Calculated properties

LiBi3O4Cl2 (Amm2) / r2SCAN shifted to the HSE06 gap + spin-orbit coupling / onset of direct absorption at 1 per μm: 3.73 eV / computed onset above band gap: 0.56 eV / onset of direct absorption at 10 per μm: 4.31 eV / direct absorption at 589 nm: 0.00 per μm / efficiency of an ideal solar cell 0.5 μm thick by direct absorption: 0.4 %
SrEuAg2S2F2 (P4mm) / DFT-HSE06 / computed least direct gap: 1.06 eV